First-principles data

PET-OMat-S (machine-learned potential) gives La2Cu2S5 (P42/m) a bulk modulus B of 65 GPa. BEEF-vdW gives SrCaNI (R-3m) a lowest zone-center optical phonon frequency (negative if imaginary) of 44.90 1/cm.